MgO (Fm-3m), Os on Mg's site, charge -1, spin 1/2, about D4h symmetry
functional: DD-PBE0 on HSE06 geometries
total net spin on magnesium atoms: 0.03 electrons
total net spin on oxygen atoms: 0.23 electrons
total net spin on osmium atoms: 0.74 electrons